Simulation summary

Crystal & System & Functional & Remark & Segregation energy from the ninth atomic layer to the sixth atomic layer (negative if favourable) [eV] \\
\hline
clean Si(001)-(2×1) & neutral S atom on Si's site, 2.36 nm² simulation cell & rev-vdW-DF2//r²SCAN+rVV10 & r2SCAN+rVV10 missed its lab check; the dopant has lost some of that site's bonds; the reference's carrier lies at the surface, so it depends on that one's depth & -0.12 \\